DFT results

r2SCAN+rVV10 predicts that the (102) surface of FeB-type LaSi has a surface energy of 1.14 J/m2.
r²SCAN gives Cs4BaCaH8 (P4/nmm) a formation energy of -0.41 eV/atom.
HSE predicts that trigonal KY2PS2 (P-3m1) has a theoretical band gap of 1.54 eV.
HSEsol gives Ba12Zn11Zr2SnS28 (P1) a volume of 24.2 Å³/atom.
r²SCAN predicts that antiperovskite Ni3GaN has a density of 8.18 g/cm³, an energy above competing phases of 91 meV/atom and a states at Fermi level of 0.31 per eV per atom.
r2SCAN+U+rVV10 gives monoclinic Cu3TaO4 (C2/c) (nonmagnetic calculation) a formation energy of -1.64 eV/atom.
the study of adsorption in BEEF-vdW (on RPBE's structures) predicts that the (001) surface of tetragonal Sr3Ir8Ge7Si (P4mm) (slab: large) has a spread of the adsorption energy of H over BEEF-vdW's ensemble of 0.19 eV, a spread of the adsorption energy of CO over BEEF-vdW's ensemble of 0.15 eV and a spread of the adsorption energy of H less that of CO over BEEF-vdW's ensemble of 0.11 eV.
r²SCAN gives Ti2RuIr (P4/mmm) a bulk modulus of 237 GPa.